Simulation summary

Calculations on a gain peak (mostly the symmetric P-H stretch of PH2 bonded to Si) in the infrared difference spectrum (after less before, reacting groups only, field normal to the surface, 20 cm-1 line width) of the step PH3(g) → PH2* + H* (at an adatom and the nearest rest atom (bare Si and bare Si)) on clean Si(111)-2×2 with adatoms (1.5 nm² cell) with r2SCAN+rVV10 (remark: not checked against measurements; the product may have lower forms) yield an IR intensity gain per cell, expressed as a single line of equal peak height of 3.9 km/mol.